Simulation summary

When an isolated Fe adatom on H-terminated 4H-SiC(0001) (one H per topmost Si) is calculated with r²SCAN+rVV10, the nearest-neighbour distance to H at the saddle point for the most facile hop is 1.61 Å, the adatom z coordinate at the saddle point of the easiest hop, with the clean surface's topmost atom at z = 0 is 0.29 Å, the q_Bader at the saddle point of the easiest hop is 0.23 e and the magnitude of the adatom's Hirshfeld magnetic moment (spin only) at the easiest hop's transition state is 2.16 Bohr magnetons.